First-principles data

W2MoN3(11-20) slab [No. 187], thickness t = 4.3 Å by r2SCAN+rVV10 => density of states within about 0.2 eV of the Fermi level 0.610 states/eV per atom
HfIn2, slab model of the (010) surface, thickness: approx. 14 Å by GGA-PBEsol => density of states within about 0.2 eV of the Fermi level 0.422 states/eV per atom